DFT results

Mn3Ir4Ga (Pmmm) / GGA-PBEsol (remark: doubtful) / DOS near E_F (about ±0.4 eV): 0.622 states/eV per atom / spin polarisation of the electronic states near the Fermi level: 4.64 % / largest single-site spin moment (m_max): 2.884 μ_B
Nb5Ge2Sb (Fmmm), substitutional As impurity at the Sb site (As_Sb), on 1 of 4 sublattice sites / r²SCAN / lattice constant a: 9.590 angstrom / length of lattice vector b: 9.591 angstrom / cell parameter along the c axis: 12.10 angstrom / mean dopant–neighbour distance over the 10 closest atoms: 2.805 angstrom / change in average atomic volume: -1.263 %
IrPd2Te6 (P-31m), (10-10) surface plane, 6.2 Å thick film / HSE (remark: doubtful: it includes the strain energy of another functional's geometry) / specific surface energy: 0.58 J m-2
Sc7AlN8 (P2/m), substitutional As impurity at the N site (As_N) (site 3 of 4), on 1 of 16 sublattice sites / DD-r2SCANH / calculated widest band gap in the vicinity of the Fermi level: 0.647 eV / calculated occupied-unoccupied gap: 0.647 eV
Sc8Ge3BiTe4 (R-3m), substitutional Al impurity at the Ge site (Al_Ge), on 1 of 6 sublattice sites / r²SCAN / lattice constant a: 8.146 angstrom / cell parameter along the c axis: 20.28 angstrom / mean dopant–neighbour distance over the 6 closest atoms: 2.825 angstrom / change in average atomic volume: 0.550 %
MnNi2Zn (I4/mmm) / GGA-PBEsol / mean atomic volume: 11.4 Å³/atom
In2Ga3P4As (Cm), (010) surface, 8.0 Å film / HISS+SOC / electron affinity χ: 3.75 eV
GeSiN2O (Pc), substitutional Cl impurity at the O site (Cl_O) (next to 1 Ge and 1 Si), on 1 of 8 sublattice sites / HSE / calculated widest band gap in the vicinity of the Fermi level: 2.087 eV / calculated occupied-unoccupied gap: 1.740 eV / total spin magnetic moment of the cell: 1 μ_B / largest single-site spin moment (m_max): 0.184 μ_B
Al5P3Sb2 (Imm2), (100) surface plane, 4.1 Å thick film / LDA (remark: doubtful: it includes the strain energy of another functional's geometry) / specific surface energy: 0.71 J m-2
Cu3NbS2Te2 (Cmm2), neutral native Nb interstitial (Nb_i), simulation box of 32 atoms / r²SCAN / total spin magnetic moment of the cell: 1 μ_B / largest single-site spin moment (m_max): 0.451 μ_B
Pd3AuZn4 (P4/mmm), (110) surface plane, 4.1 Å thick film / r²SCAN (remark: doubtful) / DOS near E_F (about ±0.2 eV): 0.309 states/eV per atom
Mn3Si (Fm-3m), substitutional As impurity at the Si site (As_Si), on 1 of 8 sublattice sites / r²SCAN (remark: doubtful: the cells may be in different spin or electronic states, so their differences needn't come from the stated change) / DOS near E_F (about ±0.4 eV): 0.549 states/eV per atom / spin polarisation of the electronic states near the Fermi level: 98.48 % / total spin magnetic moment of the cell: 9 μ_B / largest single-site spin moment (m_max): 3.147 μ_B